First-principles data

formula & symmetry & functional & result \\
\hline
CsNaAg₂Se₂ & P3̄m1 & MS-PBEl & volume per atom 28.2 Å^3/atom \\
Y2HfTi3Ir4 & C222 & PET-OMat-S (machine-learned potential) & B_0 141 GPa \\